Simulation summary

With HSE06 (33% exact exchange in cubic BN) defect energies in mass action, we obtain for diamond (C) doped with boron to 10^19 cm⁻³ at a growth temperature of 1700 °C (remark: in holes, at the solubility limit) a common logarithm of the doping limit per cubic centimetre of 18.43.
With VASP (PBEsol with hybrid band edges), we obtain for silicon–germanium with 33% germanium content, grown at 900 °C and doped with gallium to 10^19.85 atoms/cm³ (remark: in holes, at the solubility limit) a common logarithm of the doping limit per cubic centimetre of 19.99.